First-principles data

At the r²SCAN level, La2ZnGe2 in C2/m shows a Vzz at the Zn nucleus of 3.45 ×10²¹ V/m², an asymmetry parameter η of the Zn EFG tensor of 0.60, a magnitude of CQ(Zn) of 10.2 MHz and a highest NQR transition frequency for Zn of 2.88 MHz.

According to r²SCAN, Sc2Pd9Sb in P4/mmm has a Sc 3d PDOS at EF (states/eV/Sc atom) of 0.19, a Pd 4d PDOS at EF (states/eV/Pd atom) of 0.10, a Sb 5s PDOS at EF (states/eV/Sb atom) of 0.013 and a Sb 5p PDOS at EF (states/eV/Sb atom) of 0.21.